Computed values

Formula & System & Method & Remark & ⁷¹Ga quadrupolar coupling constant C_Q [MHz] & Electric-field-gradient (EFG) asymmetry η \\
\hline
InGaZnO$_4$ with an amorphous structure & Ga atom (bonded to 5 O at 1.88 to 1.99 Å), pristine, quenched model 2 & r²SCAN & such values missed their lab check; a learned potential made the glass & 28.3 & 0.22 \\